{"formula": "Nb4N3", "sg": "I4/mmm, tetragonal", "case": "Ru interstitial", "xc": "RPBE on r2SCAN geometries", "remark": "not checked against measurements", "solution energy (against bulk Ru) [eV]": 5.08}